DFT results

rhombohedral ScAsO<sub>3</sub> (R3m, no. 160) was studied in GGA-PBEsol, where its elastic constant C13 equals 54.80 GPa, its elastic constant C33 equals 94.05 GPa, its elastic constant C44 equals 22.34 GPa, its Poisson's ratio (Hill average) equals 0.346, its longitudinal speed of sound in a polycrystal equals 5.828 km/s and its transverse speed of sound in a polycrystal equals 2.825 km/s.
Within GGA-PBEsol, rhombohedral Ga<sub>2</sub>LiSc (R-3m, no. 166) is found to have an elastic constant C13 of 53.06 GPa, an elastic constant C33 of 83.07 GPa, an elastic constant C44 of 54.68 GPa, a Drude plasma energy (mean over directions) of 4.129 eV, a Drude plasma energy (in the basal plane) of 3.868 eV and a Drude plasma energy (along c) of 4.608 eV.
Within GGA-PBEsol, rhombohedral ZnCd<sub>2</sub>MgSe<sub>4</sub> (R3m, no. 160) is found to have an elastic constant C13 of 36.56 GPa, an elastic constant C33 of 88.70 GPa, an elastic constant C44 of 14.56 GPa, a Poisson's ratio (Hill average) of 0.354, a longitudinal speed of sound in a polycrystal of 3.886 km/s and a transverse speed of sound in a polycrystal of 1.849 km/s.
Within GGA-PBEsol, hexagonal AgCsTe (P-6m2, no. 187) is found to have an elastic constant C13 of 9.97 GPa, an elastic constant C33 of 32.04 GPa, an elastic constant C44 of 10.93 GPa, a Poisson's ratio (Hill average) of 0.271, a longitudinal speed of sound in a polycrystal of 2.863 km/s and a transverse speed of sound in a polycrystal of 1.605 km/s.
rhombohedral CaLi<sub>4</sub>P<sub>2</sub> (R-3m, no. 166) was studied in GGA-PBEsol, where its elastic constant C13 equals 13.62 GPa, its elastic constant C33 equals 95.50 GPa, its elastic constant C44 equals 32.93 GPa, its Poisson's ratio (Hill average) equals 0.166, its longitudinal speed of sound in a polycrystal equals 7.280 km/s and its transverse speed of sound in a polycrystal equals 4.607 km/s.
tetragonal AgPt<sub>2</sub>Ru (P4/mmm, no. 123) was studied in GGA-PBEsol, where its elastic constant C13 equals 175.1 GPa, its elastic constant C33 equals 298.7 GPa, its elastic constant C44 equals 86.31 GPa, its Drude plasma energy (mean over directions) equals 6.188 eV, its Drude plasma energy (in the basal plane) equals 6.680 eV and its Drude plasma energy (along c) equals 5.061 eV.
ZrIrPtZn (I-4m2) was studied in GGA-PBEsol, where its elastic constant C13 equals 182.0 GPa, its elastic constant C33 equals 305.2 GPa, its elastic constant C44 equals 94.39 GPa, its Drude plasma energy (mean over directions) equals 5.459 eV, its Drude plasma energy (in the basal plane) equals 3.570 eV and its Drude plasma energy (along c) equals 7.994 eV.
Within GGA-PBEsol, trigonal GaInSr (P3m1, no. 156) is found to have an elastic constant C13 of 32.15 GPa, an elastic constant C33 of 20.55 GPa, an elastic constant C44 of 29.90 GPa, a Poisson's ratio (Hill average) of 0.241, a longitudinal speed of sound in a polycrystal of 3.008 km/s and a transverse speed of sound in a polycrystal of 1.758 km/s.
Within GGA-PBEsol, PbFCl-type lanthanum fluoroselenide (P4/nmm, no. 129) is found to have an elastic constant C13 of 69.84 GPa, an elastic constant C33 of 121.2 GPa, an elastic constant C44 of 45.25 GPa, a Poisson's ratio (Hill average) of 0.298, a longitudinal speed of sound in a polycrystal of 4.738 km/s and a transverse speed of sound in a polycrystal of 2.540 km/s.
Within HSE, GaRhF6 (R-3) is found to have an elastic constant C13 of 39.24 GPa, an elastic constant C33 of 119.4 GPa, an elastic constant C44 of 66.77 GPa, a Poisson's ratio (Hill average) of 0.134, a longitudinal speed of sound in a polycrystal of 4.509 km/s and a transverse speed of sound in a polycrystal of 2.931 km/s.
tetragonal AlCu<sub>2</sub>Ta (P4/mmm, no. 123) was studied in r²SCAN, where its elastic constant C13 equals 140.2 GPa, its elastic constant C33 equals 209.3 GPa, its elastic constant C44 equals 127.3 GPa, its Poisson's ratio (Hill average) equals 0.306, its longitudinal speed of sound in a polycrystal equals 5.157 km/s and its transverse speed of sound in a polycrystal equals 2.727 km/s.
Within GGA-PBEsol, CuIn4AlTe8 (P-42m) is found to have an elastic constant C13 of 23.16 GPa, an elastic constant C33 of 43.00 GPa, an elastic constant C44 of 21.92 GPa, a Poisson's ratio (Hill average) of 0.271, a longitudinal speed of sound in a polycrystal of 2.948 km/s and a transverse speed of sound in a polycrystal of 1.653 km/s.